Computed values

| Compound | Symmetry | Case | Functional | Remark | Formation energy [eV per atom] | experimental value |
|---|---|---|---|---|---|---|
| HfKLaO6Ti | F-43m | - | r2SCAN | doubtful: it includes the strain energy of another functional's geometry | -3.5 | - |
| C2SiTi | P3m1 | P3m1 ordered phase, 38% dissimilar pairs | PET-OMAD-S (machine-learned potential) | - | -0.1 | - |
| Zr6SiGeO16 | C2 | - | PBEsol | doubtful: it includes the strain energy of another functional's geometry | -3.3 | - |
| ClGa2Sb | P-6m2 | - | LDA | - | -0.2 | - |
| ReSe2Te2W | P3m1 | - | rev-vdW-DF2 | - | -0.1 | - |
| C3Si5 | Cm | - | LDA | doubtful: it includes the strain energy of another functional's geometry | 0.2 | - |
| As2Ga5P2Sb | R3m | - | revPBE | doubtful: it includes the strain energy of another functional's geometry | -0.3 | - |
| Ge2Si2TaTi | C2 | - | PBEsol | - | -0.5 | - |
| FeNaS2 | P41212 | - | PBEsol | - | -0.7 | - |
| NiRuSi4 | R-3m | - | PBEsol | - | -0.4 | - |
| As2BaPdZn | C2/m | - | r2SCAN | doubtful: it includes the strain energy of another functional's geometry | -0.8 | - |
| Br6Cs2PbSn | P4/mmm | - | PET-OMat-S (machine-learned potential) | - | -1.4 | - |
| NbS3TeW | P3m1 | - | PBE+D3(BJ) | - | -0.8 | - |
| ordered NaCl0.5I0.5 | R-3m | - | PBEsol | - | -1.6 | - |
| ordered Sc2Se0.75Te0.25 | P3m1 | - | PBE | doubtful: it includes the strain energy of another functional's geometry | -0.9 | - |
| CuKN2Ti | P-4m2 | - | PET-MAD-S 1.6 (machine-learned potential) | - | -0.7 | - |
| GeO8SiZn4 | P3m1 | - | LDA | doubtful: it includes the strain energy of another functional's geometry | -2.0 | - |
| Ge2O6Sn | C222 | - | SCAN | doubtful: it includes the strain energy of another functional's geometry | -1.6 | - |
| B1 lithium chloride | - | - | vdW-DF | - | -2.1 | formation enthalpy -408 kJ/mol (cubic) |
| SnTe2Zn | R-3m | - | PBE | - | -0.2 | - |
| BN4ScY2 | Pmm2 | - | PBE | - | -0.9 | - |
| Mg2AuGe | F-43m | - | PBE+D3 | doubtful: it includes the strain energy of another functional's geometry | -0.2 | - |
| ordered AlP0.5As0.5 | Cm | - | PBE+D3(BJ) | doubtful: it includes the strain energy of another functional's geometry | -0.5 | - |
| Al2Pt8Te | P4/mmm | - | SevenNet-0 (machine-learned potential) | - | -0.5 | - |